ZnS (space group P63mc), +4.5% biaxial strain in the (0001) plane, other dimensions held
functional: MACE-MPA-0 (machine-learned potential)
total energy per atom referenced to zero strain: 38.43 meV atom⁻¹
average in-plane stress (σxx + σyy)/2 (tensile > 0): 6.011 GPa